| crystal | symmetry | system | method | result |
|---|---|---|---|---|
| FeCsI3 | P63/mmc, No. 194 | no spin | HISS | computed smallest direct gap 3.823 eV |
| C4N4O4Ge | P21/c | on the lattice of C4N4O4Si | HSE06+D3(BJ) | computed smallest direct gap 6.922 eV |
| TlAlO2 | Ima2 | - | WC | computed smallest direct gap 2.757 eV |
| Ti2ZrBa3O9 | Amm2, No. 38 | - | DFT-PBEsol | computed smallest direct gap 2.183 eV |
| La3AsS3 | P21/m | +1.6% uniaxial strain along [001] | WC | computed smallest direct gap 0.248 eV |
| ordered AlP0.875As0.125 | Fmm2, No. 42 | - | DFT-HSE06 | computed smallest direct gap 2.244 eV; hole mass (harmonic mean over directions) 0.336 m_e |
| ZnAl2O4 spinel | Fd-3m | - | DD-r2SCANH | computed smallest direct gap 7.522 eV |
| ullmannite-type BiIrS | - | - | DD-r2SCANH | computed smallest direct gap 1.616 eV |